First-principles data

Task: estimate the r2SCAN result for Nb3S4 (P63/m, No. 176).
Answer: formation energy from the elements -1.33 eV per atom

Q: What does r2SCAN give for the (11-20) surface plane of ordered In0.5Ga0.5N (R-3m, No. 166) (film 4.7 angstroms in thickness)?
A: The average distance from each atom to its closest neighbor is 2.136 Å, the film thickness t from the outermost nuclear positions is 3.383 Å and the shortest interatomic distance d_min is 2.076 Å.